Simulation summary

1. low-density amorphous InGaZnO4 (5.24 g/cm³), O atom (neighbours Ga at 1.81 Å (which has 4 O), Zn at 1.89 Å (3 O), In at 2.08 Å (5 O)), melt-quench model no. 4, without defects: HSE06 ΔSCF on r2SCAN geometries (remark: not checked against measurements; a learned potential made the glass) EB(O 1s) − ⟨EB(O 1s, defect-free film)⟩ 0.65 eV
2. Hf(OtBu)4 adsorbed on bare Ru(0001), adsorbed without dissociation, 0.63/nm²: r2SCAN+rVV10 surface distortion energy 0.34 eV, deformation energy of the adsorbate 3.88 eV, E_int between the deformed adsorbate and surface -7.14 eV, change in nonlocal dispersion energy on adsorption -2.07 eV
3. AlRu in Pm-3m, #221, (111) cleavage, cleaved between atomic layers 0.86 Å apart, one surface Ru-terminated and the other Al-terminated: DFT-r2SCAN (remark: r2SCAN probably overstates the clean faces' magnetism) unrelaxed separation energy at an opening displacement of 0.15 Å 0.151 J/m², unrelaxed separation energy at an opening displacement of 0.3 Å 0.515 J/m², unrelaxed separation energy at an opening displacement of 0.45 Å 0.996 J/m², unrelaxed separation energy at an opening displacement of 0.6 Å 1.528 J/m², unrelaxed separation energy at an opening displacement of 0.64 Å 1.674 J/m², unrelaxed separation energy at an opening displacement of 0.8 Å 2.245 J/m²
4. otherwise hydrogen-terminated Si(001) 2x1 surface, reaction SiH2Cl* + H* → SiH2* + HCl(g) (elimination from an adsorbed fragment; the group's Cl leaves with the other site's H, and its Si atom bonds to that site) at neighbouring atoms of two dimers in one row (Si-SiH2Cl and Si-H), 2.36 nm² supercell: r2SCAN+rVV10 (remark: not checked against measurements) reaction barrier referenced to the starting point of the path 2.87 eV, reverse activation energy from the adsorbed products 0.98 eV, overall activation energy, largest rise from any state to a later one, with desorption included 2.87 eV